Computed values

r²SCAN+rVV10 gives CsCl-type LiHg (Pm-3m) a ρ_calc of 9.88 g/cc, a formation energy ΔE_cp relative to the most competing phases of -40 meV atom⁻¹, a cohesive energy (E_coh) of 1.56 eV per atom and a density of states at the Fermi level of 0.28 per eV per atom.

revTPSS gives Zr2Ru3SbAs (R3m) a ρ_calc of 9.33 g/cc.

HSEsol gives CuFeSe2 (P-4m2) a theoretical smallest direct band-gap energy E_g,dir of 1.42 eV, a ρ_calc of 5.52 g/cc and a formation energy ΔE_cp relative to the most competing phases of 27 meV atom⁻¹. In the lab, CuFeSe2 (eskebornite, Pm-3m) shows a density of 5.44 g/cm³ (calculated from X-ray cell).

r2SCAN predicts that Ra2Sr4Ge3N4 (Ccce) has a ρ_calc of 5.19 g/cc, a formation energy ΔE_cp relative to the most competing phases of 51 meV atom⁻¹, a cohesive energy (E_coh) of 3.83 eV per atom and a density of states at the Fermi level of 0.21 per eV per atom.

r²SCAN+DMFT at 600 K with J = 0.6 eV and a fixed double counting, paramagnetic, with an assumed rate for phonons gives MnFe2 (Fd-3m) (j: 0.6, double counting: fixed, bands: r2scan, kelvin: 600) a DMFT resistivity in the paramagnetic state at 600 K of 78 micro-ohm cm and a S(600 K) from paramagnetic DMFT of -11 μV K⁻¹.

r2SCAN gives a (0001)-oriented surface of Re3H (P-31m) a surface energy of 2.2 J/m2.

r2SCAN gives C14 Laves phase ScTc2 (P6_3/mmc) a formation energy per atom of -0.3 eV per atom.

strained cells' stresses (r²SCAN+rVV10) gives W3Te4Se2 (C2/c) (temperature: 900, bands: hse06, carriers: electrons, doping: 19) an AMSET input longitudinal modulus of 84 GPa.

HSE06 gives Ag2Mg5Cd3I18 (P1) a theoretical smallest direct band-gap energy E_g,dir of 3.23 eV.

r2SCAN predicts that MgRu2Ir3 (Pmn21) has a volume of 14 Å^3/atom.

r2SCAN predicts that Hf2Nb9Tc (Pmm2) has a formation energy per atom of -0.1 eV per atom.

r²SCAN with the gap of HSE06, with independent particles predicts that CdTiO3 (Pnma) has a max. principal RI (λ = 633 nm) of 2.46.

PBEsol predicts that a (113)-oriented surface of TiPt4Zn2Al (P4/mmm) has a surface energy of 1.6 J/m2.

an optimally tuned hybrid gives Si2BP (I-42d) a theoretical VBM–CBM gap of 1.0 eV.

PBEsol gives Th5In3B (P6_3/mcm) a magnetic moment of 0.0 μ_B/atom.

Boltzmann equation in PET-MAD, on a structure that the potential relaxed and DFT didn't predicts that PtSbAs (Pca2_1) (temperature: 300) has a mean phonon thermal conductivity κ_ph at 300 K from the Peierls-Boltzmann equation with a learned interatomic potential of 15.63 W/m·K, a largest eigenvalue of the κ_l tensor at 300 K (MLIP + BTE) of 15.79 W/m·K, a smallest principal value of the MLIP-based BTE lattice thermal conductivity tensor at 300 K of 15.35 W/m·K, a κ_ph anisotropy ratio (max/min, 300 K, MLFF + BTE) of 1.03, a directionally averaged lattice thermal conductivity κ_L of the isotopically pure crystal at 300 K from the phonon BTE with an ML potential of 15.75 W/m·K and a MLIP-BTE average phonon linewidth normalized by frequency at 300 K of 0.33 %.

a fit to the RPA's screening (on r²SCAN's bands) predicts that GeSi3C4 (I-42m) has a screening wavenumber of 1.44 Å⁻¹.

r2SCAN predicts that Rb3Zn4As4I (P4/mmm) has a ρ_calc of 4.86 g/cc, a formation energy ΔE_cp relative to the most competing phases of 36 meV atom⁻¹, a cohesive energy (E_coh) of 2.36 eV per atom and a density of states at the Fermi level of 0.24 per eV per atom.

the Boltzmann equation for a metal (r²SCAN, scaled by Ziman's formula, with PBEsol's spin-orbit correction) gives ordered TaGe0.5Si1.5 (P4mm) (spin-orbit: if heavy) a Ziman resistivity ρ_e-ph at T = 77 K of 1.19 micro-ohm cm.

r²SCAN+DMFT at 600 K with a fixed double counting gives SrLa3Mn4Sn4 (P4/nmm) (double counting: fixed, bands: r2scan, kelvin: 600, wavelength: 5000) a PM-phase bandgap E_g in the DMFT calculation of optical spectra of 0.0 eV, a DMFT reflectance at 5000 nm of 72 %, a DMFT absorption coefficient at 5000 nm of 15.0 per μm, a ratio of DMFT to DFT optical spectral weight up to 0.5 eV of 51 %, a DMFT solar absorptance of a flat surface of 53 % and a DMFT-calculated visible light transmission (VLT) through a 10 nm metal layer of 32 %.

r2SCAN predicts that PbSi2O6 (P-31m) has a volume of 10 Å^3/atom.

r2SCAN predicts that SrBiFeTiO6 (Pc) has a compression modulus of 116 GPa.

isotropic Eliashberg theory in r²SCAN gives TcGe (P213) (spin-orbit: if heavy) a superconducting transition temperature from isotropic Eliashberg theory of 2.3 K.

HSE06 gives ZrCoRuIn (F-43m) a theoretical VBM–CBM gap of 0.0 eV.

r2SCAN predicts that SnBrF (Pna2_1) has an ε_inf of 4.02, a minimum optical phonon frequency at q = 0 of 22 cm⁻¹, a highest Γ-point phonon frequency including LO–TO splitting of 388 cm⁻¹ and an average polar-mode frequency ⟨ω⟩ of 59 cm⁻¹.

r2SCAN gives Tl2TiTa2WO11 (C2/c) a volume of 12 Å^3/atom.

phonons alone in r²SCAN, at 300 K gives SmOs4B4 (P4_2/n) an electron MFP at 300 K from r²SCAN of 1.1 nm.

Boltzmann equation in PET-MAD, on a structure that the potential relaxed and DFT didn't predicts that Sr8O9 (I4/mmm) (temperature: 300) has a MLIP-BTE average phonon linewidth normalized by frequency at 300 K of 10.76 %.

r2SCAN gives LiNb5C4O2 (P-3m1) a shear modulus of 122 GPa and a modulus of elasticity of 306 GPa.

r2SCAN gives BeAlCrSe4 (Imma) a ρ_calc of 4.94 g/cc, a formation energy ΔE_cp relative to the most competing phases of 46 meV atom⁻¹ and a cohesive energy (E_coh) of 3.90 eV per atom.

isotropic Eliashberg theory in r²SCAN predicts that Y6Al2O (Fm-3m) (spin-orbit: if heavy) has a superconducting critical temperature T_c (isotropic Migdal–Eliashberg, r2SCAN, with any spin–orbit coupling correction) of 1.8 K.

DD-RSH-CAM with spin-orbit coupling predicts that Mg4Zr13O30 (P1) has an offset of the lowest direct gap above the band gap calculated with DD-RSH-CAM of 0.03 eV.